Task: estimate the r²SCAN+rVV10 result for the BaAu2GeSe4(001) surface (I222) (outermost layer AuSe2, subsurface BaGe).
Answer: E_surf 0.42 J/m²

Q: What does DFT (r2SCAN) give for the LaScGa2Al2(10-10) surface (P-3m1) (outermost layer half a plane of LaSc, subsurface GaAl)?
A: The E_surf is 1.32 J/m².

Task: estimate the DFT (r2SCAN) result for the LaRu2B2(001) surface (Fddd) (outermost layer Ru, subsurface LaB2).
Answer: E_surf 2.04 J/m²

Task: estimate the DFT (r2SCAN) result for the Y3SiS2(011) surface (Immm) (outermost layer half a plane of Y, subsurface S, Y and Si).
Answer: E_surf 1.29 J/m²

Task: estimate the r²SCAN+rVV10 result for the CuPt2F12(001) surface (P-1) (outermost layer F, subsurface F, F and Pt) (remark: The work function lies outside the usual range, so it may be wrong).
Answer: E_surf 0.17 J/m²

Q: What does DFT (r2SCAN) give for the (001) surface of Rh3Si4 (Pnma) (ending in Si over Rh (out of RhSi), half a plane of Rh, Si, Si, Si (out of RhSi), Rh and Si)?
A: The E_surf is 1.93 J/m².

Q: What does DFT (r2SCAN) give for the rubidium copper trichloride(110) surface (C2/c) (outermost layer RbCl, subsurface Rb)?
A: The E_surf is 0.13 J/m².

Q: What does DFT (r2SCAN) give for the LaRh2Bi2(100) surface (P21/m) (outermost layer Bi, subsurface RhBi)?
A: The E_surf is 0.65 J/m².